Simulation summary

formula; case; method; remark; result
second transition state for Si–O bond cleavage in Si(OSiH3)(OH)2-OSiH3 (SiO2 cluster model) by H3PO4 in aqueous solution; "4 further explicit waters, etchant at 1 mol/L, associative path; at this point: H transfer"; B3LYP-D4/C-PCM; -; "Si-O distance (bond to the leaving group) 1.832 Å; magnitude of the imaginary frequency 570 cm-1"
first transition state in the aqueous cleavage of the Si-O bond of Si(CH3)2-O in the ring Si(CH3)2O(SiH2O) (a cluster model of a low-k organosilicate) by HF; "3 further explicit waters, etchant at 1 mol/L, associative path; at this point: Si-F forms and H transfer"; B3LYP-D4/C-PCM; a structure keeps a stray imaginary mode; "Si-O distance (bond to the leaving group) 1.770 Å; magnitude of the imaginary frequency 181 cm-1; Si-F distance (forming bond) 2.323 Å; angle between the forming bond and the bond to the leaving group 165 degrees"
second transition state in the aqueous cleavage of the Si-O bond of Si-OH at a bridgehead of the cage Si(OSiH2O)3SiH (a cluster model of SiO2) by H3PO4; "3 further explicit waters, etchant at 1 mol/L, associative path; at this point: H transfer"; B3LYP-D4/C-PCM; -; "Si-O distance (bond to the leaving group) 1.696 Å; magnitude of the imaginary frequency 493 cm-1"
third transition state for cleavage of the Si–O bond in the SiO2 cluster model SiF3-OSiH3 by OH⁻ in aqueous solution; "4 further explicit waters, etchant at 1 mol/L, associative path; at this point: 2 H transfers"; B3LYP-D4/C-PCM; -; "Si-O distance (bond to the leaving group) 1.792 Å; magnitude of the imaginary frequency 724 cm-1"
the third transition state in the aqueous cleavage of the Si-O bond of Si(OSi(OH)3)2(OH)-OSi(OH)3 (a cluster model of SiO2) by water (helped by H3PO4); "3 further explicit waters, etchant at 1 mol/L, associative path; at this point: Si-O breaks"; B3LYP-D4/C-PCM; -; "Si-O distance (bond to the leaving group) 2.284 Å; magnitude of the imaginary frequency 125 cm-1"
first-formed intermediate in the aqueous reaction of HF2⁻ with the SiO2 model cluster Si(OSiH3)F2-OSiH3 that breaks the silicon–oxygen bond; "6 further explicit waters, etchant at 1 mol/L, associative path; at this point: adduct"; B3LYP-D4/C-PCM; -; Si-O distance (bond to the leaving group) 1.664 Å
second intermediate in the aqueous cleavage of the Si-O bond of Si(OH)3-OSi(NH2)3 (a cluster model of silicon oxynitride) by water; "3 further explicit waters, in pure water, associative path; at this point: adduct"; B3LYP-D4/C-PCM; -; Si-O distance (bond to the leaving group) 1.809 Å
the reactant complex of the gas-phase ligand exchange Si(CH3)(OCH3)3 + Al(CH3)3 → Si(CH3)2(OCH3)2 + Al(CH3O)(CH3)2; singlet; ωB97X-D3(BJ); -; "Si-O distance (bond that the reaction breaks) 1.68 Å; Si-O Mayer bond order (bond that the reaction breaks) 0.93; Al-C distance (bond that the reaction breaks) 1.97 Å; Al-C Mayer bond order (bond that the reaction breaks) 1.03; Si-C distance (bond that the reaction forms) 3.50 Å; Si-C Mayer bond order (bond that the reaction forms) 0.03"
second reaction intermediate of Si-O bond breaking in the wet etching of SiO2 by aqueous HF2⁻ (cluster model Si(OSiH3)(OH)2-OSiH3); "6 further explicit waters, etchant at 1 mol/L, associative path; at this point: adduct"; B3LYP-D4/C-PCM; -; "Si-O distance (bond to the leaving group) 2.001 Å; Si-F distance (new bond) 1.679 Å; angle between the new bond and the bond to the leaving group 177 degrees"
second transition state in the aqueous cleavage of the Si-O bond of SiF3-OZr(OH)3 (a cluster model of a silicate of Zr) by HF2⁻; "3 further explicit waters, etchant at 1 mol/L, associative path; at this point: H transfer"; B3LYP-D4/C-PCM; -; "Si-O distance (bond to the leaving group) 1.647 Å; magnitude of the imaginary frequency 105 cm-1"
the first transition state in the aqueous cleavage of the Si-O bond of Si(OH)2-O in the ring Si(OH)2O(SiH2O)3 (a cluster model of SiO2) by OH⁻ with N(CH3)4⁺; "3 further explicit waters, etchant at 1 mol/L, its parts already together, associative path; at this point: Si-O forms and H transfer"; B3LYP-D4/C-PCM; -; "Si-O distance (bond to the leaving group) 1.673 Å; magnitude of the imaginary frequency 169 cm-1; Si-O distance (forming bond) 2.448 Å; angle between the forming bond and the bond to the leaving group 175 degrees"
first transition state in the aqueous cleavage of the Si-O bond of Si-OH at a bridgehead of the cage Si(OSiH2O)3SiH (a cluster model of SiO2) by OH⁻; "3 further explicit waters, etchant at 1 mol/L, associative path; at this point: Si-O forms and H transfer"; B3LYP-D4/C-PCM; -; "Si-O distance (bond to the leaving group) 1.632 Å; magnitude of the imaginary frequency 188 cm-1; Si-O distance (forming bond) 2.488 Å; angle between the forming bond and the bond to the leaving group 75 degrees"